Task: estimate the r²SCAN result for Zn16Hf in Cmcm.
Answer: average Bader charge of Hf 1.37 e and average Bader charge of Zn -0.09 e

Q: What does r²SCAN give for IrRuKO6 in P312?
A: The average Bader charge of K is 0.90 e, the average Bader charge of Ru is 2.13 e, the average Bader charge of Ir is 2.23 e and the average Bader charge of O is -0.88 e.

Q: What does r2SCAN+rVV10 give for Ba2CN2BrCl in Cm?
A: The average Bader charge of Ba is 1.59 e, the average Bader charge of C is 1.68 e, the average Bader charge of N is -1.63 e, the average Bader charge of Br is -0.78 e and the average Bader charge of Cl is -0.82 e.

Q: What does r²SCAN give for ScLi2O2F in Pmmn?
A: The average Bader charge of Li is 0.91 e, the average Bader charge of Sc is 2.04 e, the average Bader charge of O is -1.46 e and the average Bader charge of F is -0.93 e.

Q: What does r²SCAN give for C15b Be5Au?
A: The average Bader charge of Au is -3.23 e and the average Bader charge of Be is 1.42 e.

Task: estimate the r²SCAN result for Co6Mn5Ti in Immm.
Answer: average Bader charge of Ti 1.37 e, average Bader charge of Mn 0.43 e and average Bader charge of Co -0.59 e

Task: estimate the r²SCAN result for Pd2SrAsP in I4/mmm.
Answer: average Bader charge of Sr 1.44 e, average Bader charge of Pd -0.31 e, average Bader charge of As -0.49 e and average Bader charge of P -0.34 e

Q: What does r²SCAN give for Au2AgPdBa6 in R3?
A: The average Bader charge of Ba is 1.03 e, the average Bader charge of Pd is -1.70 e, the average Bader charge of Ag is -1.35 e and the average Bader charge of Au is -1.56 e.